Calculated properties

Within PET-MAD-S 1.6 (machine-learned potential), the (11-20) surface of barium hexafluorosilicate (BaSiF₆) in R-3m (10.8-Å-thick slab) is found to have an E_surf of 0.3 J m-2.
The (010) surface of HfGeN2O in Cc (12.3 Å film) was studied in PBEsol, where its E_surf equals 1.5 J m-2.
The (11-20) surface of Al3 Ni1 Pt1 in P3m1 (8.2-Å-thick slab) was studied in r²SCAN+rVV10 (remark: doubtful: it includes the strain energy of another functional's geometry), where its E_surf equals 1.9 J m-2.
The (110) surface of Cd1 Hg2 Te3 in F222 (7.5-Å-thick slab) was studied in HSE06 (remark: doubtful: it includes the strain energy of another functional's geometry), where its E_surf equals 0.0 J m-2.
The (001) surface of Ca4 In2 O1 in I4₁/amd (6.8-Å-thick slab) was studied in MACE-MPA-0 (machine-learned potential), where its E_surf equals 0.6 J m-2.
Within HSE06, the (001) surface of MgYPd in Pnma (17.1 Å film) (remark: doubtful: it includes the strain energy of another functional's geometry) is found to have an E_surf of 1.2 J m-2.
Within r2SCAN, the (10-10) surface of Mo2GaC MAX phase in P63/mmc (10.5 Å film) is found to have an E_surf of 2.7 J m-2.
The (10-10) surface of Au1 O2 Y1 in P6₃/mmc (15.3-Å-thick slab) was studied in MACE-MPA-0+D3(BJ) (machine-learned potential), where its E_surf equals 1.0 J m-2.
The (110) surface of Rh3Pt in P4/mmm (7.6 Å film) was studied in LDA (remark: doubtful: it includes the strain energy of another functional's geometry), where its E_surf equals 2.9 J m-2.
Within r2SCAN, the (100) surface of Ag1 Au1 Zr2 in I4/mmm (8.5-Å-thick slab) is found to have an E_surf of 1.5 J m-2.
The (100) surface of Ni3Al in Pmmn (6.1 Å film) was studied in r2SCAN, where its E_surf equals 2.1 J m-2.
Within LDA, the (001) surface of ZnMoO4 in P2/c (4.9 Å film) (remark: doubtful: it includes the strain energy of another functional's geometry) is found to have an E_surf of 0.9 J m-2.